monoclinic K₂CaHfSe₄ in P2/m / PET-MAD-S 1.6 (machine-learned potential) / bulk modulus: 39 GPa
trigonal Mg₂ZnSb₂ in P3m1 / PET-MAD-S 1.6 (machine-learned potential) / bulk modulus: 47 GPa